Computed values

| crystal | symmetry | functional | calculated Eg (direct) [eV] |
|---|---|---|---|
| CsLi2F3 | I4/mmm | DD-r2SCANH+SOC | 12.54 |